Formula  Space group  System  Functional  Calculated widest DOS gap near the Fermi level EF [eV]  Calculated energy gap between occupied and unoccupied states [eV]
Sn3TeSe8  -  P_Se defect (next to 3 Sn) in a sheet, site fraction 1/24  HSE06 hybrid DFT  0.851  0.000
AsP  -  Ge_As defect in a sheet, site fraction 1/24  HSE06 hybrid DFT  1.581  0.000
YSc2InN4  Cmmm  neutral In-on-Sc antisite, 32-atom cell  GW (G0W0@PBEsol)  1.898  1.898
Na2YInI6  #146  -  DFT (PBEsol)  2.321  2.321